DFT results

- YCo (P2₁/m, No. 11): PBEsol density of states within about 0.4 eV of the Fermi level 1.161 states/eV per atom
- Ag2HgSiSe3Te (Cm), +1.5% biaxial strain in the (001) plane, other dimensions held: PBEsol calculated band gap 0.0 eV
- In₄Al₂AsPSb₄ (C2, No. 5), under an applied pressure of 2 GPa: LDA volume 28 Å³ per atom
- TaNbCuAl₃ (R3m, No. 160): HSE06 volume 15 Å³ per atom
- CaCuSi₃ (I4mm, No. 107): PBEsol energy of formation -0.3 eV per atom
- Ni₇Ge (Fm3̄m, No. 225), +2.4% biaxial strain parallel to (001): PET-OMat-S (machine-learned potential) (remark: without LO-TO splitting) top optical phonon 292 cm⁻¹
- HgZrF6 (R-3): r2SCAN (remark: doubtful: it relaxed to a cell whose proportions differ from the given one's by over 8%) mean electron mass 0.85 electron masses
- zinc-blende CdS (F-43m), -0.75% uniaxial strain along [111]: rSCAN calculated smallest direct gap 1.329 eV [experimental value: unstrained CdS (zincblende, F-43m): band gap 2.4 eV (300 K, direct)]
- TaAl5 (Cm): GAM volume 16 Å³ per atom
- LiGeTaO₅ (C2/c, No. 15): r2SCAN (remark: without LO-TO splitting) top optical phonon 931 cm⁻¹
- B₅P₃BiSb (R3m, No. 160): PBEsol volume 14 Å³ per atom
- B2 ZrCo (Pm3̄m, No. 221): optB86b-vdW (remark: not the ground state) density of states within about 0.2 eV of the Fermi level 1.192 states/eV per atom, mean Fermi velocity 3.762 10⁵ m/s, spin polarisation near the Fermi level -11.04 %, largest spin moment on one atom 0.497 μB